oxidative reaction of CH3C(O)OOH with the Si–H bond of Si(SiH3)3–H (a molecular model of silicon) in aqueous medium, +3 explicit H2O, 1 M etchant, 1-step oxidation / r2SCAN-D4/SMD//B3LYP-D4 (remark: this method missed its lab check; the change with temperature is unreliable; another saddle is lower in this method) / log10 of the Eyring rate per bond in s⁻¹ (80 °C, 1 mol/L of etchant) -2.7
aqueous cleavage of the Si-O bond of Si(CH3)2(OH)-OH (a cluster model of a low-k organosilicate) by OH⁻, 3 extra explicit H2O, [etchant] = 1 M, associative pathway / ωB97M-V/C-PCM//B3LYP-D4 (remark: this method missed its lab check; the change with temperature is unreliable) / log10 of the Eyring rate per bond in s⁻¹ (80 °C, 1 mol/L of etchant) 2.2
reaction Si(SiH3)F2-SiH3 + H2O (Si-Si cleavage, aqueous, Si cluster model), etchant at 1 mol/L, no additional explicit waters, direct adduct-free path / LC-ωPBE-D3(BJ)/SMD//B3LYP-D4 (remark: this method missed its lab check; the change with temperature is unreliable) / log10 of the Eyring rate per bond in s⁻¹ (80 °C, in pure water) -10.5 / log10 of the Eyring rate per bond in s⁻¹ (160 °C, in pure water) -7.0
Si-Ge bond breaking by H2O in the water-solvated Si(GeH3)(OH)2-GeH3 cluster model of SiGe, 1 further explicit water, in pure water, direct path with no adduct / LC-ωPBE-D3(BJ)/SMD//B3LYP-D4 (remark: this method missed its lab check; the change with temperature is unreliable; ωB97M-V's barriers for Ge and SiGe are far above those from measured etch rates) / log10 of the Eyring rate per bond in s⁻¹ (80 °C, in pure water) -3.9 / log10 of the Eyring rate per bond in s⁻¹ (160 °C, in pure water) -2.1
oxidation of the Si-Si bond in the silicon cluster model Si(SiH3)2F-SiH3 by aqueous H2O2/HCl, +3 explicit H2O, [preassociated etchant] = 1 M, one-step oxidation / PBE0-D3(BJ)/SMD//B3LYP-D4 (remark: this method missed its lab check; the change with temperature is unreliable) / log10 of the Eyring rate per bond in s⁻¹ (80 °C, 1 mol/L of preassociated etchant) -3.3
cleavage of the Si-N bond in Si(NH2)(OH)2-NH2 (Si3N4 cluster model) by aqueous HF in the presence of HCl, microsolvated by 3 additional H2O, c(preassociated etchant) = 1 mol/L, associative path / DLPNO-CCSD(T)/CBS//B3LYP-D4 plus ωB97M-V/SMD solvation (remark: this method missed its lab check; the change with temperature is unreliable; ωB97M-V's Si-N barriers are far below those from measured etch rates) / log10 of the Eyring rate per bond in s⁻¹ (80 °C, 1 mol/L of preassociated etchant) 6.7
cleavage of the Cd–Se bond by HCl in water for the Cd(OH)(H2O)2-SeH cluster model of CdSe, explicit solvation by 3 extra waters, 1 molar etchant in preassociated form, bond from metal to entering group formed first / r2SCAN-D4/SMD//B3LYP-D4 (remark: this method missed its lab check; the change with temperature is unreliable; the metal has fewer neighbors than in many solids, so may react far more easily than its film; the metal may hold too few waters; ωB97M-V's barriers on metals are below measured ones) / log10 of the Eyring rate per bond in s⁻¹ (80 °C, 1 mol/L of preassociated etchant) 5.5
the aqueous cleavage of the In-N bond of In(OH)2(H2O)-NH2 (a cluster model of InN) by acid hydrolysis with H3O⁺, 3 further explicit waters, etchant at 1 mol/L, hydrolysis / LC-ωPBE-D3(BJ)/SMD//B3LYP-D4 (remark: this method missed its lab check; the change with temperature is unreliable; the metal has fewer neighbors than in many solids, so may react far more easily than its film; the metal may hold too few waters; ωB97M-V's barriers on metals are below measured ones) / log10 of the Eyring rate per bond in s⁻¹ (80 °C, 1 mol/L of etchant) 4.2 / log10 of the Eyring rate per bond in s⁻¹ (160 °C, 1 mol/L of etchant) 5.8
wet-etch step in which water cleaves the Hf-O bond of HfF3-OSi(OH)3 (cluster model of Hf silicate), neat H₂O, hydrolytic route, 3 added explicit H₂O / LC-ωPBE-D3(BJ)/SMD//B3LYP-D4 (remark: this method missed its lab check; the change with temperature is unreliable; the metal has fewer neighbors than in many solids, so may react far more easily than its film; the metal may hold too few waters; ωB97M-V's barriers on metals are below measured ones; forms with a further bridge, which can be much lower, were left out) / log10 of the Eyring rate per bond in s⁻¹ (80 °C, in pure water) 3.6 / log10 of the Eyring rate per bond in s⁻¹ (160 °C, in pure water) 5.2
HF2⁻-induced splitting of SiF3-OSiH3 (SiO2 model cluster) at its Si–O bond under aqueous conditions, no additional explicit H2O molecules, 1 mol/L etchant, associative route / ωB97M-V/C-PCM//B3LYP-D4 (remark: this method missed its lab check; the change with temperature is unreliable; with so few waters the barrier may be far off) / log10 of the Eyring rate per bond in s⁻¹ (80 °C, 1 mol/L of etchant) 3.5
OH⁻ attack on the Si-Si bond of SiF3-SiH2CH3 in aqueous solution (carbon-doped silicon cluster model), 3 extra explicit H2O, [etchant] = 1 M, associative pathway / LC-ωPBE-D3(BJ)/SMD//B3LYP-D4 (remark: this method missed its lab check; the change with temperature is unreliable) / log10 of the Eyring rate per bond in s⁻¹ (80 °C, 1 mol/L of etchant) -4.2
Mo-O bond breaking by H2O in the water-solvated MoO2(OH)-OMoO2OH cluster model of MoO3, neat H₂O, hydrolytic route, 3 added explicit H₂O / ωB97M-V/C-PCM//B3LYP-D4 (remark: this method missed its lab check; the change with temperature is unreliable; the metal has fewer neighbors than in many solids, so may react far more easily than its film; the metal may hold too few waters; ωB97M-V's barriers on metals are below measured ones; forms with a further bridge, which can be much lower, were left out) / log10 of the Eyring rate per bond in s⁻¹ (80 °C, in pure water) 6.3 / log10 of the Eyring rate per bond in s⁻¹ (160 °C, in pure water) 7.4